DFT results

[DFT (r2SCAN)] NbB2 on CdSe(000-1): interface energy = 0.37 J/m²
[DFT (r2SCAN)] Si(110)/Zr2Pd interface: interface energy = -0.17 J/m²